AlCu₄ (110) surface (I4/m, tetragonal), 12.2 Å thick
functional: DFT-HSE06
electron work function: 4.13 eV

Hf₂MgC (R3̄m, rhombohedral), substitutional B on the C site (B(C)), 1/13 substitution
functional: DFT-PBEsol
average DOS within approximately ±0.4 eV of the Fermi level: 0.452 states/eV per atom

Al₄CuTi (I4/mmm, tetragonal), substitutional Ag on the Cu site (Ag(Cu)), 1/4 substitution
functional: PET-OMat-S (machine-learned potential)
substitution energy: 0.46 eV

Rh₂CaGeP (I4mm, tetragonal)
functional: DFT-r2SCAN
average volume per atom: 16.8 Å3/atom

SrRh2Al2 (P4/nmm), (100) surface, 6.5 Å film
functional: DFT-PBEsol
average DOS within approximately ±0.2 eV of the Fermi level: 0.485 states/eV per atom

clinopyroxene InNaGe₂O₆, substitutional N on the O site (N(O)) (2-fold site), 1/24 substitution
functional: DFT-PBEsol
total magnetic moment per cell: 1 μB

Ir2Sn3 (C2/c)
functional: PET-OMAD-S (machine-learned potential)
modulus of rigidity (Hill average): 46.53 GPa
E_Hill: 123.4 GPa
isotropic Poisson ratio (VRH): 0.326
speed of sound (longitudinal, polycrystalline): 3.946 km/s
transverse sound velocity vt of the polycrystalline aggregate: 2.007 km/s
Debye temperature ΘD from the average sound velocity: 241.6 K

CuAu-ordered InCuS₂ (P4̄m2, tetragonal), substitutional Te on the In site (Te(In)), 1/8 substitution
functional: r²SCAN+D3(BJ)
total magnetic moment per cell: 1 μB
highest spin magnetic moment among all atomic sites: 0.227 μB

Fe₄ScAs₂ (100) surface (P4₂/mnm, tetragonal), 6.9 Å thick
functional: PET-OMat-S (machine-learned potential)
surface energy: 1.48 J m-2

α-Si₃N₄, substitutional Au on the Si site (Au(Si)) (site 2 of 2), 1/12 substitution
functional: TM
remark: doubtful: it includes the strain energy of another functional's geometry
substitution energy: 9.85 eV

YZrCu2Ga2 (P-6m2), (11-20) surface, 8.5 Å film
functional: DFT-PBEsol
electron work function: 4.11 eV

CaAs₂ (010) surface (P2₁/m, monoclinic), 9.4 Å thick
functional: BLYP+D3(BJ)
remark: doubtful: it includes the strain energy of another functional's geometry
surface energy: 1.17 J m-2

Mg4In3Ga (P4/mmm), (110) surface, 9.1 Å film
functional: DFT (LDA)
electron work function: 4.15 eV

ZrRb₂Br₆ (111) surface (Fm3̄m, cubic), 12.3 Å thick
functional: HISS
computed minimum direct band gap: 4.575 eV

antifluorite Mg₂Si, substitutional Pd on the Mg site (Pd(Mg)), 1/32 substitution
functional: DFT-HSE06
computed largest gap near EF: 0.509 eV
computed energy of the lowest unoccupied state relative to the highest occupied state: 0.000 eV
measured: undoped Mg2Si (antifluorite, Fm-3m): band gap = 0.78 eV (indirect, extrapolated to 0 K, electrical measurements)

ordered In₀.₅Ga₀.₅LuO₃ (C2/m, monoclinic)
functional: TM
remark: doubtful
reciprocal of the direction-averaged inverse hole effective mass: 2.746 m_e